formula; system; method; remark; result
SiH₂OCH(CH₃)₂* dissociation into SiHOCH(CH₃)₂* and H* on the Si-terminated C49-TiSi₂(021) surface (a < c < b); -; harmonic transition-state theory on r2SCAN+rVV10//rev-vdW-DF2; the same calculation in rev-vdW-DF2 missed its lab check on barriers; "log10 of the forward rate coefficient in s⁻¹ at 200 °C 7.5; log10 of the forward rate coefficient in s⁻¹ at 300 °C 8.5; log10 of the forward rate coefficient in s⁻¹ at 400 °C 9.1"
In₂O₃ in the amorphous state; "In atom (bonded to 5 O; 3.89 Å from the defect) at interstitial H (charge +1; as a hydroxyl; nearest metals In at 2.7 Å, In at 2.7 Å, In at 2.7 Å, In at 2.8 Å and In at 2.9 Å)"; DFT-r2SCAN; "not checked against measurements; a learned potential made the glass; without the cell's charged background, about 0.2 eV higher per unit of positive charge; with the core hole its sign may differ"; "initial-state indium 1s core-electron binding energy minus its mean value in the film without defects 0.12 eV; In 1s BE shift (initial state only, same atom, defective minus pristine) 0.07 eV"
ZrO₂ (polar orthorhombic Pca2₁) doped with Ca on 3.12% of the cation sublattice and charge-balanced by vacancies on 1.56% of O sites; on a (111) polar-phase template at -1% epitaxial strain, in its own energetically favored orientation, one Zr₃₁CaO₆₃ quasirandom configuration; DFT (LDA); not checked against measurements; "shortest pseudocubic lattice parameter 5.006 angstrom; middle pseudocubic lattice parameter 5.035 angstrom; longest pseudocubic lattice constant 5.192 angstrom"
gaseous Rh(O)H2⁻; singlet, anion of: dihydridooxorhodium; PBE0-D3(BJ)//ωB97X-D3(BJ); -; relative electronic energy of the triplet (singlet = 0) 0.13 eV